Calculated properties

amorphous 2:1:1 indium-gallium-zinc oxide, O atom (bonded to 2 In, 1 Ga and 1 Zn; 2.62 Å from the defect) at an O vacancy with one H 2.2 Å away (charge -1; as H on metal; the missing O was bonded to 1 In and 2 Ga; the metals nearest to the vacant site are Ga at 1.0 Å, Ga at 1.8 Å, In at 2.7 Å, In at 3.0 Å and Zn at 3.4 Å) by LAK on r2SCAN geometries (remark: such values missed their lab check; a learned potential made the glass; metals trap two of the electrons, and in HSE06 such forms are almost never as stable as charge +1; the sign means little, as η is near 1) → ¹⁷O C_Q 2.41 MHz
amorphous 3:1:1 indium-gallium-zinc oxide, O atom (bonded to 3 In and 1 Zn; 3.84 Å from the defect) at an O vacancy holding one H (charge +1; as H on metal; the missing O was bonded to 2 In and 2 Zn; nearest metals Zn at 1.9 Å, Zn at 1.9 Å, In at 2.1 Å, In at 2.5 Å and Zn at 3.7 Å) by HSE06 on r2SCAN geometries (remark: such values missed their lab check; a learned potential made the glass) → ¹⁷O C_Q -1.54 MHz
non-crystalline Ga2O3, O atom (bonded to 3 Ga; 3.83 Å from the defect) at an O vacancy holding one H (charge +1; as H on metal; the missing O was bonded to 3 Ga; nearest metals Ga at 2.0 Å, Ga at 2.0 Å, Ga at 2.2 Å, Ga at 3.1 Å and Ga at 3.3 Å) by r2SCAN (remark: such values missed their lab check; a learned potential made the glass) → ¹⁷O C_Q 5.82 MHz, EFG asymmetry parameter η 0.62
low-density non-crystalline InGaZnO4 (mass density 5.24 g/cm³), O atom (bonded to 3 In and 1 Zn; 3.37 Å from the defect) at an O vacancy with one H 4.2 Å away (charge -1; as H on metal; the missing O was bonded to 2 In and 1 Zn; the metals nearest to the vacant site are In at 1.6 Å, In at 1.8 Å, Zn at 2.2 Å, Zn at 2.6 Å and In at 3.4 Å) by HSE06 on r2SCAN geometries (remark: such values missed their lab check; a learned potential made the glass; metals trap two of the electrons, and in HSE06 such forms are almost never as stable as charge +1; the sign means little, as η is near 1) → ¹⁷O C_Q -3.68 MHz
amorphous In-Ga oxide (In:Ga = 2:1), O atom (bonded to 3 In and 1 Ga; 3.42 Å from the defect) at an O vacancy holding one H (charge +1; as H on metal; the missing O was bonded to 4 In; nearest metals In at 2.1 Å, In at 2.1 Å, In at 2.4 Å, In at 2.5 Å and Ga at 3.4 Å) by HSE06 on r2SCAN geometries (remark: such values missed their lab check; a learned potential made the glass) → ¹⁷O C_Q 3.58 MHz
amorphous 1:3:6 indium-gallium-zinc oxide, O atom (bonded to 1 Ga and 2 Zn at 1.83 to 1.99 Å), defect-free, melt-quenched sample 8 by r2SCAN (remark: such values missed their lab check; a learned potential made the glass) → ¹⁷O C_Q 4.07 MHz, EFG asymmetry parameter η 0.75
amorphous 1:4:1 indium-gallium-zinc oxide, O atom (bonded to 2 Ga and 2 Zn; 3.05 Å from the defect) at an O vacancy holding one H (charge +1; as H on metal; the missing O was bonded to 1 In, 2 Ga and 1 Zn; nearest metals Ga at 1.8 Å, In at 2.3 Å, Ga at 2.8 Å, Zn at 2.9 Å and Zn at 3.2 Å) by r2SCAN (remark: such values missed their lab check; a learned potential made the glass) → ¹⁷O C_Q 4.10 MHz, EFG asymmetry parameter η 0.61
amorphous Ga-Zn oxide (Ga:Zn = 5:1), O atom (bonded to 3 Ga; 3.18 Å from the defect) at interstitial H (charge +1; as a hydroxyl; nearest metals Ga at 2.4 Å, Ga at 2.5 Å, Ga at 2.9 Å, Ga at 3.1 Å and Zn at 3.3 Å) by r2SCAN (remark: such values missed their lab check; a learned potential made the glass) → ¹⁷O C_Q 4.47 MHz, EFG asymmetry parameter η 0.59
amorphous Ga-Zn oxide (Ga:Zn = 2:1), O atom (bonded to 1 Ga and 2 Zn at 1.83 to 1.95 Å), defect-free, quenched sample 6 by HSE06 on r2SCAN geometries (remark: such values missed their lab check; a learned potential made the glass) → ¹⁷O C_Q 4.27 MHz
amorphous 3:2:1 indium-gallium-zinc oxide, O atom (bonded to 2 In and 2 Ga; 3.36 Å from the defect) at an O vacancy holding one H (charge -1; as H on metal; the missing O was bonded to 1 In, 1 Ga and 1 Zn; nearest metals In at 1.7 Å, Ga at 1.8 Å, Ga at 2.7 Å, Ga at 3.1 Å and In at 3.7 Å) by HSE06 on r2SCAN geometries (remark: such values missed their lab check; a learned potential made the glass; metals trap two of the electrons, and in HSE06 such forms are almost never as stable as charge +1; includes a lasting rearrangement of the glass) → ¹⁷O C_Q 4.05 MHz
amorphous indium gallium oxide with an atomic In:Ga ratio of 1:5, O atom (bonded to 3 Ga; 3.99 Å from the defect) at interstitial H (charge +1; as a hydroxyl; nearest metals Ga at 2.5 Å, Ga at 2.6 Å, In at 2.8 Å, Ga at 2.8 Å and In at 2.9 Å) by LAK on r2SCAN geometries (remark: such values missed their lab check; a learned potential made the glass) → ¹⁷O C_Q 6.26 MHz
amorphous gallium zinc oxide with an atomic Ga:Zn ratio of 1:1, O atom (bonded to 2 Ga and 2 Zn at 1.83 to 2.35 Å), defect-free, melt-quenched sample 8 by HSE06 on r2SCAN geometries (remark: such values missed their lab check; a learned potential made the glass) → ¹⁷O C_Q -2.87 MHz
amorphous In-Ga oxide (In:Ga = 1:2), O atom (bonded to 1 In and 2 Ga; 1.77 Å from the defect) at interstitial H (charge +1; as a hydroxyl; nearest metals Ga at 2.5 Å, In at 2.6 Å, Ga at 2.6 Å, In at 2.7 Å and In at 2.9 Å) by LAK on r2SCAN geometries (remark: such values missed their lab check; a learned potential made the glass) → ¹⁷O C_Q 4.63 MHz
amorphous indium zinc oxide with an atomic In:Zn ratio of 5:1, O atom (bonded to 4 In; 3.55 Å from the defect) at interstitial H (charge +1; as a hydroxyl; nearest metals In at 2.6 Å, In at 2.7 Å, In at 2.7 Å, In at 2.8 Å and In at 2.8 Å) by LAK on r2SCAN geometries (remark: such values missed their lab check; a learned potential made the glass) → ¹⁷O C_Q 1.32 MHz
amorphous indium gallium oxide with an atomic In:Ga ratio of 1:1, O atom (bonded to 3 Ga; 3.30 Å from the defect) at an O vacancy (charge +2; the missing O was bonded to 3 Ga; nearest metals Ga at 2.0 Å, Ga at 2.2 Å, Ga at 2.3 Å, Ga at 3.2 Å and In at 3.5 Å) by r2SCAN (remark: such values missed their lab check; a learned potential made the glass) → ¹⁷O C_Q 6.63 MHz, EFG asymmetry parameter η 0.45
amorphous indium zinc oxide with an atomic In:Zn ratio of 2:1, O atom (bonded to 4 In; 2.39 Å from the defect) at an O vacancy holding two H (charge +2; as one H on metal and a hydroxyl; the missing O was bonded to 4 In; nearest metals In at 1.9 Å, In at 2.0 Å, In at 2.4 Å, In at 2.6 Å and In at 3.3 Å) by r2SCAN (remark: such values missed their lab check; a learned potential made the glass; includes a lasting rearrangement of the glass) → ¹⁷O C_Q 2.03 MHz, EFG asymmetry parameter η 0.08
amorphous 2:1:3 indium-gallium-zinc oxide, O atom (bonded to 1 In and 2 Zn at 1.89 to 2.07 Å), defect-free, melt-quenched sample 5 by r2SCAN (remark: such values missed their lab check; a learned potential made the glass) → ¹⁷O C_Q 4.08 MHz, EFG asymmetry parameter η 0.86
amorphous 10:1:1 indium-gallium-zinc oxide, O atom (bonded to 2 In and 1 Ga; 2.79 Å from the defect) at interstitial H (charge -1; as H on metal; nearest metals In at 1.7 Å, In at 2.0 Å, In at 3.1 Å, In at 3.5 Å and Ga at 3.7 Å) by LAK on r2SCAN geometries (remark: such values missed their lab check; a learned potential made the glass; usually not the lowest form at this charge) → ¹⁷O C_Q 4.93 MHz
amorphous Ga-Zn oxide (Ga:Zn = 1:5), O atom (bonded to 1 Ga and 2 Zn; 2.75 Å from the defect) at an O vacancy (charge +2; the missing O was bonded to 4 Zn; nearest metals Zn at 2.3 Å, Zn at 2.4 Å, Zn at 2.6 Å, Zn at 3.3 Å and Zn at 3.4 Å) by LAK on r2SCAN geometries (remark: such values missed their lab check; a learned potential made the glass) → ¹⁷O C_Q 3.69 MHz
amorphous 4:1:1 indium-gallium-zinc oxide, O atom (bonded to 2 In and 2 Zn at 1.97 to 2.31 Å), defect-free, melt-quenched sample 5 by r2SCAN (remark: such values missed their lab check; a learned potential made the glass) → ¹⁷O C_Q -2.90 MHz, EFG asymmetry parameter η 0.62
amorphous In-Zn oxide (In:Zn = 1:2), O atom (bonded to 4 Zn at 1.95 to 2.06 Å), defect-free, quenched sample 5 by HSE06 on r2SCAN geometries (remark: such values missed their lab check; a learned potential made the glass) → ¹⁷O C_Q -2.12 MHz
amorphous In-Ga-Zn oxide (In:Ga:Zn = 2:3:1), O atom (bonded to 1 In and 3 Ga at 1.89 to 2.47 Å), defect-free, quenched sample 3 by r2SCAN (remark: such values missed their lab check; a learned potential made the glass) → ¹⁷O C_Q -2.39 MHz, EFG asymmetry parameter η 0.46